DFT results

Calculations on N on Ge's site next to Si on Ge's site in diamond-cubic Ge in Fd-3m (net spin 0 μB at charge +1 and 1 μB at charge 0) with DD-r2SCAN + one-dimensional multiphonon theory with HSE06 coupling (remark: a lower electronic state was found; one charge would lose its carrier to a band; such values missed their lab check badly, and real capture can be far faster) yield a direct multiphonon capture cross-section at 300 K (hole capture at charge 0) of 1.2e-17 cm².
With r2SCAN+rVV10, we obtain for Mo_1 on Al(111) (remark: functionals disagree on its spin) a distance to the nearest Al atom (at the easiest hop's saddle) of 2.59 Å, a height above the clean surface's outermost atom (at the easiest hop's saddle) of 1.95 Å and a magnitude of its Hirshfeld spin moment (at the easiest hop's saddle) of 3.48 μB.
With r²SCAN, we obtain for antipolar orthorhombic Pbca Hf₀.₅Zr₀.₅O₂ with a gadolinium cation fraction of 6.25% and a compensating oxygen-vacancy concentration of 1.56% of O sites (film constrained in plane to the (111) net of the polar phase, biaxially strained by -2%, own lowest-energy orientation, alloy modeled by one Hf₁₅Zr₁₅Gd₂O₆₃ SQS) (remark: not checked against measurements) an energy relative to the polar Pca21 film of -8.4 meV per formula unit.
With ωB97X-D3(BJ), we obtain for gaseous MoOF⁺ (triplet, cation of: fluorooxomolybdenum) a Hirshfeld charge on the Mo atom of 1.36 e, a Hirshfeld charge on the O atom of -0.17 e, a Hirshfeld charge on the F atom of -0.19 e, a Hirshfeld spin population on the Mo atom of 1.99, a Hirshfeld spin population on the O atom of -0.07 and a Hirshfeld spin population on the F atom of 0.08.